Computed values

crystal	system	method	remark	thermodynamic energy threshold E<sub>thr</sub> at 0 K [eV]
SeBr<sub>2</sub>⁺ formation from gas-phase SeOBr<sub>2</sub> (e⁻ + SeOBr<sub>2</sub> → SeBr<sub>2</sub>⁺ + O + 2e⁻)	-	ωB97M-V//ωB97X-D3(BJ)	not checked against measurements	12.34
gas-phase negative ion formation via e⁻ + SF<sub>3</sub> → SF<sub>2</sub> + F⁻	-	CCSD(T)//ωB97X-D3(BJ)	not checked against measurements	-1.01
dissociative electron attachment to gas-phase SiF(OSiH<sub>3</sub>) forming SiH<sub>3</sub>O⁻ and SiF	-	CCSD(T)//ωB97X-D3(BJ)	not checked against measurements	2.48
gas-phase dissociative ionization e⁻ + SeEt2 → SeEt + C2H5⁺ + 2 e⁻	-	CCSD(T)//ωB97X-D3(BJ)	not checked against measurements	10.71
gas-phase ion-pair formation e⁻ + SiMe2Cl2 → SiMe2Cl⁺ + Cl⁻ + e⁻	-	r2SCAN-D4//ωB97X-D3(BJ)	not checked against measurements	8.05
electron-attachment-induced fragmentation of vapor-phase SiCl<sub>2</sub>(NH<sub>2</sub>)<sub>2</sub> into SiCl(NH<sub>2</sub>)<sub>2</sub>⁻ and neutral Cl	-	r2SCAN-D4//ωB97X-D3(BJ)	not checked against measurements	3.48
SiH(NiPr<sub>2</sub>) + H⁺ + 2e⁻ channel in the electron ionization of gas-phase SiH<sub>2</sub>(NiPr<sub>2</sub>)	-	B2GP-PLYP-D3(BJ)//ωB97X-D3(BJ)	not checked against measurements	15.69
gas-phase dissociative ionization e⁻ + TaCl4(SMe) → TaCl4⁺ + SMe + 2 e⁻	-	PBE0-D3(BJ)//ωB97X-D3(BJ)	not checked against measurements	9.87
gas-phase dissociative ionization e⁻ + BiPh2 → BiPh⁺ + Ph + 2 e⁻	-	B2GP-PLYP-D3(BJ)//ωB97X-D3(BJ)	not checked against measurements	9.47
the gas-phase dissociative electron attachment e⁻ + C2Cl4 → CCl2⁻ + CCl2	parent molecule: tetrachloroethylene	r2SCAN-D4//ωB97X-D3(BJ)	not checked against measurements	3.11
gas-phase ion-pair formation e⁻ + AlMe2(AsH3) → AlMe(AsH3)⁺ + CH3⁻ + e⁻	-	CCSD(T)//ωB97X-D3(BJ)	not checked against measurements	8.81
the gas-phase dissociative ionization e⁻ + VMe → V⁺ + CH3 + 2 e⁻	-	CCSD(T)//ωB97X-D3(BJ)	not checked against measurements	9.00
gas-phase ion-pair formation e⁻ + RhCp(C2Me2)(CO) → RhCp(CO)⁻ + MeC≡CMe⁺ + e⁻	C2Me2: 2-butyne	PBE0-D3(BJ)//ωB97X-D3(BJ)	not checked against measurements	9.55
SiHCl + Br⁺ + 2e⁻ channel in the electron ionization of gas-phase SiHClBr	-	PBE0-D3(BJ)//ωB97X-D3(BJ)	not checked against measurements	14.61
MoHCl<sub>3</sub>⁺ formation from gas-phase MoHCl<sub>4</sub> (e⁻ + MoHCl<sub>4</sub> → MoHCl<sub>3</sub>⁺ + Cl + 2e⁻)	-	ωB97M-V//ωB97X-D3(BJ)	not checked against measurements	11.21
the gas-phase ion-pair formation e⁻ + TeH(SH) → TeH⁺ + SH⁻ + e⁻	-	r2SCAN-D4//ωB97X-D3(BJ)	not checked against measurements	8.94